Computed values

Task: estimate the HSE06 result for a complex of Nb substituting for Zr and Cl substituting for O in monoclinic zirconium dioxide (charge -1, spin 1/2, on the O site with 3 Zr at a mean 2.09 Å, about C1 symmetry, nucleus: O with 3 Zr at 2.05 to 2.16 Å, 3.42 Å from the atom with the most spin).
Answer: ¹⁷O principal hyperfine coupling constant (smallest in magnitude) -2.48 MHz, principal component of A(¹⁷O) with the second-largest magnitude -2.65 MHz, principal component of A(¹⁷O) with the largest absolute value -7.85 MHz and core contribution to the ¹⁷O Fermi contact term 1.29 MHz

Task: estimate the HSE06 result for a complex of Ca substituting for Al and C substituting for Al in α-aluminum oxide [R-3c, no. 167] (charge -3, spin 1/2, about C1 symmetry, nucleus: O with 1 C at 1.41 Å, 2 Al at 1.85 to 1.92 Å and 1 Ca at 2.12 Å, 1.41 Å from the atom with the most spin).
Answer: ¹⁷O principal hyperfine coupling constant (smallest in magnitude) -3.97 MHz, principal component of A(¹⁷O) with the second-largest magnitude -6.62 MHz, principal component of A(¹⁷O) with the largest absolute value -38.8 MHz and core contribution to the ¹⁷O Fermi contact term 6.66 MHz

Task: estimate the HSE06 result for vanadium (V, which isn't a vacancy) on Hf's site in monoclinic HfO2 [P21/c] (charge -2, spin 3/2, about C1 symmetry, nucleus: O with 3 Hf at 2.09 to 2.21 Å and 1 V at 2.28 Å, 2.28 Å from the atom with the most spin).
Answer: ¹⁷O principal hyperfine coupling constant (smallest in magnitude) -0.61 MHz, principal component of A(¹⁷O) with the second-largest magnitude -2.19 MHz, principal component of A(¹⁷O) with the largest absolute value -2.51 MHz and core contribution to the ¹⁷O Fermi contact term 0.26 MHz

Q: What does HSE06 give for a complex of a missing Hf atom and W substituting for Hf in ordered Hf0.5Zr0.5O2 [Pc, no. 7] (polar orthorhombic phase, Hf and Zr in alternate (001) planes, charge -3, spin 1/2, about C1 symmetry, nucleus: O with 1 W at 2.02 Å, 2 Zr at 2.15 to 2.26 Å and 1 Hf at 2.37 Å, 2.02 Å from the atom with the most spin)?
A: The ¹⁷O principal hyperfine coupling constant (smallest in magnitude) is 4.59 MHz, the principal component of A(¹⁷O) with the second-largest magnitude is -6.56 MHz, the principal component of A(¹⁷O) with the largest absolute value is 6.98 MHz and the core contribution to the ¹⁷O Fermi contact term is 0.98 MHz.